Simulation summary

Q: What does r2SCAN+rVV10 give for RhSiAs (Pmn2_1, orthorhombic)?
A: The mean atomic volume is 16.0 Å³ per atom.